First-principles data

Compound; Space group; Theory; Result
K2CuAsCl6; C2; r²SCAN+rVV10; "mean Bader atomic volume of potassium 21.9 Å3; mean Bader atomic volume of copper 13.2 Å3; mean Bader atomic volume of arsenic 14.4 Å3; mean Bader atomic volume of chlorine 29.3 Å3"
BaZnF4 (barium zinc fluoride); #62; r2SCAN meta-GGA; "mean Bader atomic volume of barium 23.5 Å3; mean Bader atomic volume of zinc 8.6 Å3; mean Bader atomic volume of fluorine 14.1 Å3"